Computed values

According to transition-state theory on optB88-vdW//r2SCAN+rVV10, MoCl5 adsorbed on a full inhibitor layer of 1,2-ethanedithiol (bound by ethanedithiol + OH* → C2H5S2* + H2O; 2.7 per nm²) on amorphous Al2O3 with 7.2×10¹⁴ OH/cm² (1.11 nm² of surface per supercell) (remark: not checked against measurements; one patch of a glass that a learned potential made; the reference layer relaxed to a lower form; the slab has a lower form; with estimated vibrations) has an Arrhenius activation energy Ea,des for desorption of the intact molecule, T = 400 °C of 1.35 eV, a decadic logarithm of the molecular desorption rate constant in s⁻¹ at 250 °C of 5.1, a decadic logarithm of the molecular desorption rate constant in s⁻¹ at 400 °C of 8.1 and a decadic logarithm of the molecular desorption rate constant in s⁻¹ at 550 °C of 9.9.

According to transition-state theory on optB88-vdW//r2SCAN+rVV10, H2O adsorbed on a full inhibitor layer of bis(dimethylamino)dimethylsilane (bound by SiMe2(NMe2)2 → SiC4H12N* + C2H6N*; 1.3 per nm²) on clean C54-TiSi2(001) surface (1.57 nm² of surface per supercell) (remark: r2SCAN+rVV10 missed its lab check on layers' densities and losses; the slab has a lower form) has an Arrhenius activation energy Ea,des for desorption of the intact molecule, T = 250 °C of 0.60 eV, a decadic logarithm of the molecular desorption rate constant in s⁻¹ at 150 °C of 8.5, a decadic logarithm of the molecular desorption rate constant in s⁻¹ at 250 °C of 9.9, a decadic logarithm of the molecular desorption rate constant in s⁻¹ at 350 °C of 10.9 and a decadic logarithm of the molecular desorption rate constant in s⁻¹ at 450 °C of 11.5.

At the transition-state theory on r2SCAN+rVV10 level, tetrakis(dimethylamido)hafnium adsorbed on a full inhibitor layer of tris(dimethylamino)(methyl)silane (bound by SiMe(NMe2)3 → SiC5H15N2* + C2H6N*; 1.3 per nm²), less one molecule per cell, on bare W(110) (1.48 nm² cell) (remark: not checked against measurements; with estimated vibrations) shows an Arrhenius activation energy Ea,des for desorption of the intact molecule, T = 250 °C of 2.32 eV, a log10 of the prefactor of molecular desorption in s⁻¹ at 250 °C of 23.7, a decadic logarithm of the molecular desorption rate constant in s⁻¹ at 150 °C of -4.0, a decadic logarithm of the molecular desorption rate constant in s⁻¹ at 250 °C of 1.3 and a decadic logarithm of the molecular desorption rate constant in s⁻¹ at 350 °C of 4.9.

According to transition-state theory on r2SCAN+rVV10, tricarbonyl(trimethylenemethane)ruthenium adsorbed on a full inhibitor layer of imidazole (bound by imidazole → C3H3N2* + ½ H2; 3.9 per nm²), less one molecule per cell, on bare TiN(100) slab (1.78 nm² of surface per supercell) (remark: not checked against measurements; with estimated vibrations) has an Arrhenius activation energy Ea,des for desorption of the intact molecule, T = 250 °C of 1.30 eV, a log10 of the prefactor of molecular desorption in s⁻¹ at 250 °C of 19.3, a decadic logarithm of the molecular desorption rate constant in s⁻¹ at 150 °C of 3.8, a decadic logarithm of the molecular desorption rate constant in s⁻¹ at 250 °C of 6.8 and a decadic logarithm of the molecular desorption rate constant in s⁻¹ at 350 °C of 8.8.

At the transition-state theory on rev-vdW-DF2//r2SCAN+rVV10 level, tris(methylcyclopentadienyl)yttrium adsorbed on a full inhibitor layer of (dimethylamino)trimethylsilane (bound by SiMe3(NMe2) + H* → SiC3H9* + C2H7N; 2.8 per nm²), less one molecule per cell, on amorphous SiO2 with 4.1 OH per nm² (1.45 nm² cell) (remark: not checked against measurements; one patch of a glass that a learned potential made; the slab has a lower form; with estimated vibrations) shows an Arrhenius activation energy Ea,des for desorption of the intact molecule, T = 250 °C of 0.75 eV, a decadic logarithm of the molecular desorption rate constant in s⁻¹ at 150 °C of 9.3, a decadic logarithm of the molecular desorption rate constant in s⁻¹ at 250 °C of 11.0 and a decadic logarithm of the molecular desorption rate constant in s⁻¹ at 350 °C of 12.2.

According to transition-state theory on rev-vdW-DF2//r2SCAN+rVV10, MoCl5 adsorbed on a full inhibitor layer of (dimethylamino)trimethylsilane (bound by SiMe3(NMe2) → SiC5H14N* + ½ H2; 0.9 per nm²) on bare NiSi(010), in the setting Pnma, whose b is the shortest axis (1.13 nm² cell) (remark: not checked against measurements; the slab has a lower form; with estimated vibrations) has an Arrhenius activation energy Ea,des for desorption of the intact molecule, T = 400 °C of 3.21 eV, a decadic logarithm of the molecular desorption rate constant in s⁻¹ at 250 °C of -13.4, a decadic logarithm of the molecular desorption rate constant in s⁻¹ at 400 °C of -6.5 and a decadic logarithm of the molecular desorption rate constant in s⁻¹ at 550 °C of -2.2.

At the transition-state theory on optB88-vdW//r2SCAN+rVV10 level, (benzene)(1,3-cyclohexadiene)ruthenium adsorbed on bare (111) face of copper (0.88 nm² of surface per supercell) (remark: not checked against measurements) shows an Arrhenius activation energy Ea,des for desorption of the intact molecule, T = 250 °C of 0.71 eV, a decadic logarithm of the molecular desorption rate constant in s⁻¹ at 150 °C of 8.6, a decadic logarithm of the molecular desorption rate constant in s⁻¹ at 250 °C of 10.2, a decadic logarithm of the molecular desorption rate constant in s⁻¹ at 350 °C of 11.3 and a decadic logarithm of the molecular desorption rate constant in s⁻¹ at 450 °C of 12.0.

At the transition-state theory on optB88-vdW//r2SCAN+rVV10 level, B2H6 adsorbed on amorphous HfO2 with 6.7 OH per nm² (1.19 nm² cell) (remark: not checked against measurements; one patch of a glass that a learned potential made) shows an Arrhenius activation energy Ea,des for desorption of the intact molecule, T = 250 °C of 0.51 eV, a decadic logarithm of the molecular desorption rate constant in s⁻¹ at 150 °C of 9.1, a decadic logarithm of the molecular desorption rate constant in s⁻¹ at 250 °C of 10.3, a decadic logarithm of the molecular desorption rate constant in s⁻¹ at 350 °C of 11.1 and a decadic logarithm of the molecular desorption rate constant in s⁻¹ at 450 °C of 11.6.